DFT results

OFR2 run on MnTl12 in Im-3 finished: net moment = 0.31 μB/atom
DFT (LDA) run on BiCrCl6 in C2, on the lattice of BiCrBr6 finished: net moment = 0.38 μB/atom